Simulation summary

compound  space group  system  theory  heat of formation [eV per atom]  experiment
CrI2Cl  C2/m  -  r²SCAN+U+rVV10  -0.83  -
Ga0.883In0.117N  P6_3mc  random substitutional alloy  r²SCAN  -0.57  -
CaCl6Mn  C2  -  r²SCAN+U+rVV10  -1.61  -
Ga0.867Mn0.133Sb  F-43m  random alloy  r²SCAN+rVV10  -0.15  -
LiTa3O8  P21/c  -  r²SCAN  -3.04  -
HfSe0.222S1.778  P-3m1  random substitutional alloy  r²SCAN+rVV10  -1.78  -
rock-salt SeSr  Fm-3m  -  r²SCAN+rVV10  -2.39  formation enthalpy = -385.8 kJ/mol, or -1.999 eV/atom (298 K)
Fe0.75V0.25  Im-3m  random substitutional alloy  r²SCAN  -0.06  -
GeS1.792Se0.208  Fdd2  random substitutional alloy  r²SCAN+rVV10  -0.38  -
Cr5P3Zr  P2_1/m  -  r²SCAN  -0.61  -
CaMg0.25Co0.75Si2O6  C2/c  random substitutional alloy  r²SCAN+U  -2.98  -
Mn0.75Cr0.25As  P6_3/mmc  random substitutional alloy  r²SCAN  -0.43  -